Simulation summary

Q: What does HSE06 give for a (11-20)-oriented surface of GaIn4Te3Se2 in R-3m (6.3-Å-thick slab) (remark: doubtful: it includes the strain energy of another functional's geometry)?
A: The surface energy is 0.2 J/m².

Q: What does r2SCAN give for a (001)-oriented surface of CoV11 in Immm (12.3-Å-thick slab)?
A: The surface energy is 2.9 J/m².

Task: estimate the PBEsol result for a (10-11)-oriented surface of corundum-type V2O3 (6.0-Å-thick slab).
Answer: surface energy 2.1 J/m²

Q: What does r²SCAN+rVV10 give for a (100)-oriented surface of SnAg2Au in I-4m2 (8.6-Å-thick slab)?
A: The surface energy is 1.0 J/m².

Q: What does MACE-MPA-0 (machine-learned potential) give for a (11-20)-oriented surface of AgPd2Mg7 in P3m1 (4.6-Å-thick slab)?
A: The surface energy is 0.7 J/m².

Q: What does HSE06 give for the (11-20) surface of RuAgCu2 in P3m1 (4.0 Å film) (remark: doubtful: it includes the strain energy of another functional's geometry)?
A: The surface energy is 1.4 J/m².

Task: estimate the r²SCAN+SOC result for a (101)-oriented surface of Ga3VNb4 in I4/mcm (6.7-Å-thick slab) (remark: doubtful: it includes the strain energy of another functional's geometry).
Answer: surface energy 2.3 J/m²

Task: estimate the r2SCAN result for a (10-10)-oriented surface of Ni5Si in P-62m (3.7-Å-thick slab).
Answer: surface energy 2.4 J/m²

Task: estimate the HSE06 result for a (11-20)-oriented surface of Cu2Ni3Co in P3m1 (6.2-Å-thick slab) (remark: doubtful: it includes the strain energy of another functional's geometry).
Answer: surface energy 1.5 J/m²

Task: estimate the HSE06 result for a (001)-oriented surface of AuNi in P4/nmm (20.8-Å-thick slab) (remark: doubtful: it includes the strain energy of another functional's geometry).
Answer: surface energy 0.8 J/m²

Q: What does HSE06 give for a (110)-oriented surface of VZr3HfN5 in I4mm (4.5-Å-thick slab) (remark: not the ground state; doubtful: it includes the strain energy of another functional's geometry)?
A: The surface energy is 1.6 J/m².

Q: What does vdW-DF3-opt2 give for a (100)-oriented surface of Sc4GeO8 in C2/m (10.1-Å-thick slab) (remark: doubtful: it includes the strain energy of another functional's geometry)?
A: The surface energy is 1.4 J/m².

Task: estimate the PBEsol+SOC result for a (100)-oriented surface of Ni2CeGe2 in I4/mmm (4.1-Å-thick slab).
Answer: surface energy 1.5 J/m²

Q: What does PET-MAD-S 1.6 (machine-learned potential) give for a (100)-oriented surface of Au2GeSb in Pmmn (12.5-Å-thick slab)?
A: The surface energy is 0.6 J/m².

Task: estimate the r2SCAN result for the (11-20) surface of HgInPSe in R3m (10.5 Å film).
Answer: surface energy 0.4 J/m²

Task: estimate the PBEsol result for a (100)-oriented surface of AgPt8 in I4/mmm (20.2-Å-thick slab).
Answer: surface energy 2.1 J/m²